First-principles data

Q: What does PBE0-D3(BJ)/SMD//B3LYP-D4 give for the aqueous-phase reaction of H₃PO₄ with SiH(OSiH₃)₃ to form P(O)(OH)₂(OSiH(OSiH₃)₂) and SiH₃(OH) (1 molar in pure water, molecules treated as undissociated, explicit solvent omitted) (remark: checked against only a few measurements)?
A: The ΔG_rxn at 25 °C is 13.8 kJ mol⁻¹.

Task: estimate the LC-ωPBE-D3(BJ)/SMD//B3LYP-D4 result for the reaction HCl + Ge(OH)₃(OGe(OH)₃) → GeCl(OH)₃ + Ge(OH)₄ in aqueous solution (1 molar in pure water, molecules treated as undissociated, explicit solvent omitted) (remark: checked against only a few measurements).
Answer: ΔG_rxn at 25 °C -31.8 kJ mol⁻¹

Task: estimate the LC-ωPBE-D3(BJ)/SMD//B3LYP-D4 result for the aqueous reaction H3PO4 + Al(OH)2(OAlF2(H2O))(H2O) → P(O)(OH)2(OAlF2(H2O)) + Al(OH)3(H2O) (1 molar in pure water, molecules treated as undissociated, explicit solvent omitted) (remark: checked against only a few measurements).
Answer: ΔG_rxn at 25 °C 4.6 kJ mol⁻¹

Task: estimate the DLPNO-CCSD(T)/CBS//B3LYP-D4 plus ωB97M-V/SMD solvation result for the aqueous reaction HF + SiH(GeH3)2(SiH3) → SiHF(GeH3)(SiH3) + GeH4 (undissociated molecules at 1 mol/L in pure water, no explicit solvent) (remark: checked against only a few measurements; the continuum hydrates HF too weakly).
Answer: ΔG_rxn at 25 °C -73.3 kJ mol⁻¹

Task: estimate the DLPNO-CCSD(T)/CBS//B3LYP-D4 plus ωB97M-V/SMD solvation result for the conversion of H₂O and Si(OH)(SiH₃)₃ to Si(OH)₂(SiH₃)₂ and SiH₄ in an aqueous medium (1 molar in pure water, molecules treated as undissociated, explicit solvent omitted) (remark: checked against only a few measurements).
Answer: ΔG_rxn at 25 °C -93.1 kJ mol⁻¹

Task: estimate the DLPNO-CCSD(T)/CBS//B3LYP-D4 plus ωB97M-V/SMD solvation result for the conversion of HF and SiF₂(NHSiH₃)₂ to SiF₃(NHSiH₃) and SiH₃(NH₂) in an aqueous medium (1 molar in pure water, molecules treated as undissociated, explicit solvent omitted) (remark: checked against only a few measurements; the continuum hydrates HF too weakly).
Answer: ΔG_rxn at 25 °C -56.7 kJ mol⁻¹

Q: What does DLPNO-CCSD(T)/CBS//B3LYP-D4 plus ωB97M-V/SMD solvation give for the conversion of CH₃C(O)OOH and SiH(OSiH₃)₃ to CH₃COOH and Si(OH)(OSiH₃)₃ in an aqueous medium (1 molar in pure water, molecules treated as undissociated, explicit solvent omitted) (remark: checked against only a few measurements)?
A: The ΔG_rxn at 25 °C is -455.3 kJ mol⁻¹.

Q: What does LC-ωPBE-D3(BJ)/SMD//B3LYP-D4 give for the conversion of HF and Si(SiH₃)₄ to SiF(SiH₃)₃ and SiH₄ in an aqueous medium (1 molar in pure water, molecules treated as undissociated, explicit solvent omitted) (remark: checked against only a few measurements; the continuum hydrates HF too weakly)?
A: The ΔG_rxn at 25 °C is -61.7 kJ mol⁻¹.

Task: estimate the DLPNO-CCSD(T)/CBS//B3LYP-D4 plus ωB97M-V/SMD solvation result for the aqueous reaction H2O + H4O6Si4 (SMILES O1[SiH]2O[SiH]3O[SiH]1O[SiH](O2)O3) → H6O7Si4 (SMILES O[SiH]1O[SiH]2O[SiH](O)O[SiH](O1)O2) (undissociated molecules at 1 mol/L in pure water, no explicit solvent) (remark: checked against only a few measurements).
Answer: ΔG_rxn at 25 °C -54.7 kJ mol⁻¹

Task: estimate the ωB97M-V/SMD//B3LYP-D4 result for the aqueous reaction C6H18O3Si3 (SMILES C[Si]1(C)O[Si](C)(C)O[Si](C)(C)O1) + H2O → Si(OH)(CH3)2(OSi(CH3)2(OSi(OH)(CH3)2)) (1 molar in pure water, molecules treated as undissociated, explicit solvent omitted) (remark: checked against only a few measurements).
Answer: ΔG_rxn at 25 °C 18.1 kJ mol⁻¹ and electronic reaction energy ΔE -13.9 kJ mol⁻¹

Task: estimate the ωB97M-V/SMD//B3LYP-D4 result for the conversion of HF and SiF₃(SiH₂OH) to SiHF₃ and SiH₂F(OH) in an aqueous medium (1 molar in pure water, molecules treated as undissociated, explicit solvent omitted) (remark: checked against only a few measurements; the continuum hydrates HF too weakly).
Answer: ΔG_rxn at 25 °C -162.9 kJ mol⁻¹ and electronic reaction energy ΔE -156.6 kJ mol⁻¹

Task: estimate the PBE0-D3(BJ)/SMD//B3LYP-D4 result for the reaction H₂O + Zn(OH)(OSn(OH)₃)(H₂O)₂ → Sn(OH)₄ + Zn(OH)₂(H₂O)₂ in water (1 molar in pure water, molecules treated as undissociated, explicit solvent omitted) (remark: checked against only a few measurements).
Answer: ΔG_rxn at 25 °C 2.0 kJ mol⁻¹

Task: estimate the DLPNO-CCSD(T)/CBS//B3LYP-D4 plus ωB97M-V/SMD solvation result for the reaction H₂O + Sn(OH)₃(OSnF(OH)₂) → SnF(OH)₃ + Sn(OH)₄ in aqueous solution (1 molar in pure water, molecules treated as undissociated, explicit solvent omitted) (remark: checked against only a few measurements).
Answer: ΔG_rxn at 25 °C -3.4 kJ mol⁻¹

Task: estimate the ωB97M-V/C-PCM//B3LYP-D4 result for the reaction H₂O₂ + Ta(O)(OH)₂(OTa(O)(OH)₂) → Ta(O)(OH)₃ + Ta(O)(OH)₂(OOH) in aqueous solution (1 molar in pure water, molecules treated as undissociated, explicit solvent omitted) (remark: checked against only a few measurements).
Answer: ΔG_rxn at 25 °C 22.7 kJ mol⁻¹

Task: estimate the ωB97M-V/C-PCM//B3LYP-D4 result for the aqueous reaction HCl + GeCl3(OGeH3) → GeCl4 + GeH3(OH) (undissociated molecules at 1 mol/L in pure water, no explicit solvent) (remark: checked against only a few measurements).
Answer: ΔG_rxn at 25 °C -9.8 kJ mol⁻¹

Q: What does LC-ωPBE-D3(BJ)/SMD//B3LYP-D4 give for the reaction HF + Y(OH)₂(OY(OH)₂(H₂O))(H₂O) → YF(OH)₂(H₂O) + Y(OH)₃(H₂O) in water (1 molar in pure water, molecules treated as undissociated, explicit solvent omitted) (remark: checked against only a few measurements; the continuum hydrates HF too weakly)?
A: The ΔG_rxn at 25 °C is -28.8 kJ mol⁻¹.

Q: What does PBE0-D3(BJ)/SMD//B3LYP-D4 give for the conversion of NH₃ and Si(OH)(OSiH₃)₃ to Si(NH₂)(OSiH₃)₃ and H₂O in an aqueous medium (1 molar in pure water, molecules treated as undissociated, explicit solvent omitted) (remark: checked against only a few measurements)?
A: The ΔG_rxn at 25 °C is 41.9 kJ mol⁻¹.

Q: What does r2SCAN-D4/SMD//B3LYP-D4 give for the conversion of H₂O and GeH(SiH₃)₃ to GeH(OH)(SiH₃)₂ and SiH₄ in an aqueous medium (1 molar in pure water, molecules treated as undissociated, explicit solvent omitted) (remark: checked against only a few measurements)?
A: The ΔG_rxn at 25 °C is 10.5 kJ mol⁻¹.

Task: estimate the PBE0-D3(BJ)/SMD//B3LYP-D4 result for the conversion of NH₂OH and SiH(SiH₃)₃ to Si(ONH₂)(SiH₃)₃ and H₂ in an aqueous medium (1 molar in pure water, molecules treated as undissociated, explicit solvent omitted) (remark: checked against only a few measurements).
Answer: ΔG_rxn at 25 °C -21.9 kJ mol⁻¹

Q: What does ωB97M-V/C-PCM//B3LYP-D4 give for the aqueous reaction HF + [SiH2(BH3)(SiH2OH)]⁻ → SiH2F(OH) + [SiH3(BH3)]⁻ (undissociated molecules at 1 mol/L in pure water, no explicit solvent) (remark: ωB97M-V favors borates' fluorination far too much, to judge by measurements; continuum solvation is poor at so high a charge)?
A: The ΔG_rxn at 25 °C is -149.6 kJ mol⁻¹.

Q: What does r2SCAN-D4/SMD//B3LYP-D4 give for the conversion of Si(OH)₃(CH₃) and S(O)₂(OH)(OOH) to Si(OH)₃(OCH₃) and H₂SO₄ in an aqueous medium (1 molar in pure water, molecules treated as undissociated, explicit solvent omitted) (remark: checked against only a few measurements)?
A: The ΔG_rxn at 25 °C is -337.6 kJ mol⁻¹.

Task: estimate the LC-ωPBE-D3(BJ)/SMD//B3LYP-D4 result for the reaction H₂O₂ + Al(OH)₂(OAlF(OH)(H₂O))(H₂O) → AlF(OH)(OOH)(H₂O) + Al(OH)₃(H₂O) in water (1 molar in pure water, molecules treated as undissociated, explicit solvent omitted) (remark: checked against only a few measurements).
Answer: ΔG_rxn at 25 °C 58.6 kJ mol⁻¹

Q: What does DLPNO-CCSD(T)/CBS//B3LYP-D4 plus ωB97M-V/SMD solvation give for the conversion of Si(OH)₃(CH₂CH₃) and HF to CH₃(CH₃) and SiF(OH)₃ in an aqueous medium (1 molar in pure water, molecules treated as undissociated, explicit solvent omitted) (remark: checked against only a few measurements; the continuum hydrates HF too weakly)?
A: The ΔG_rxn at 25 °C is -142.8 kJ mol⁻¹.

Task: estimate the LC-ωPBE-D3(BJ)/SMD//B3LYP-D4 result for the reaction H₂O + Sn(OH)₃(OSi(OH)₃) → Si(OH)₄ + Sn(OH)₄ in aqueous solution (1 molar in pure water, molecules treated as undissociated, explicit solvent omitted) (remark: checked against only a few measurements).
Answer: ΔG_rxn at 25 °C -4.6 kJ mol⁻¹

Task: estimate the ωB97M-V/SMD//B3LYP-D4 result for the conversion of H₂O₂ and GeF₃(SnH₃) to H₂O and GeF₃(OSnH₃) in an aqueous medium (1 molar in pure water, molecules treated as undissociated, explicit solvent omitted) (remark: checked against only a few measurements).
Answer: ΔG_rxn at 25 °C -318.7 kJ mol⁻¹ and electronic reaction energy ΔE -332.5 kJ mol⁻¹

Task: estimate the ωB97M-V/SMD//B3LYP-D4 result for the conversion of HCl and GeH(OH)(GeH₃)₂ to H₂O and GeHCl(GeH₃)₂ in an aqueous medium (1 molar in pure water, molecules treated as undissociated, explicit solvent omitted) (remark: checked against only a few measurements).
Answer: ΔG_rxn at 25 °C -57.4 kJ mol⁻¹ and electronic reaction energy ΔE -72.5 kJ mol⁻¹

Task: estimate the ωB97M-V/C-PCM//B3LYP-D4 result for the conversion of HF and SiHF(GeH₃)₂ to SiF₂(GeH₃)₂ and H₂ in an aqueous medium (1 molar in pure water, molecules treated as undissociated, explicit solvent omitted) (remark: checked against only a few measurements).
Answer: ΔG_rxn at 25 °C -108.9 kJ mol⁻¹

Q: What does ωB97M-V/C-PCM//B3LYP-D4 give for the aqueous reaction H3PO4 + [In(OH)3(NH2)]⁻ → NH3 + [P(O)(OH)2(OIn(OH)3)]⁻ (1 molar in pure water, molecules treated as undissociated, explicit solvent omitted) (remark: checked against only a few measurements)?
A: The ΔG_rxn at 25 °C is -114.2 kJ mol⁻¹.

Q: What does r2SCAN-D4/SMD//B3LYP-D4 give for the aqueous reaction HF + SiHF2(SiH3) → SiF3(SiH3) + H2 (undissociated molecules at 1 mol/L in pure water, no explicit solvent) (remark: checked against only a few measurements; the continuum hydrates HF too weakly)?
A: The ΔG_rxn at 25 °C is -129.6 kJ mol⁻¹.

Q: What does ωB97M-V/SMD//B3LYP-D4 give for the aqueous reaction H2SO4 + Ga(OH)2(NHGa(OH)2(H2O))(H2O) → S(O)2(OH)(OGa(OH)2(H2O)) + Ga(OH)2(NH2)(H2O) (undissociated molecules at 1 mol/L in pure water, no explicit solvent) (remark: checked against only a few measurements)?
A: The ΔG_rxn at 25 °C is -67.3 kJ mol⁻¹ and the electronic reaction energy ΔE is -67.7 kJ mol⁻¹.

Q: What does PBE0-D3(BJ)/SMD//B3LYP-D4 give for the aqueous reaction NH2OH + Si(OH)3(OAl(OH)2(H2O)) → Al(OH)2(ONH2)(H2O) + Si(OH)4 (undissociated molecules at 1 mol/L in pure water, no explicit solvent) (remark: checked against only a few measurements)?
A: The ΔG_rxn at 25 °C is -9.3 kJ mol⁻¹.

Q: What does DLPNO-CCSD(T)/CBS//B3LYP-D4 plus ωB97M-V/SMD solvation give for the conversion of H₂O₂ and SiHF₂(OH) to H₂O and SiF₂(OH)₂ in an aqueous medium (1 molar in pure water, molecules treated as undissociated, explicit solvent omitted) (remark: checked against only a few measurements)?
A: The ΔG_rxn at 25 °C is -456.4 kJ mol⁻¹.